Computed values

| Formula | Space group | Case | Theory | Ionization potential [eV] |
|---|---|---|---|---|
| magnesium vanadium oxide (MgVO3) | Cmcm | (110) facet, 4.7 Å thick layer | r2SCAN | 5.1 |
| intermetallic ScTaCo2Bi2(100) surface | Pmn2_1 | 8.6 Å thick layer | LDA | 4.4 |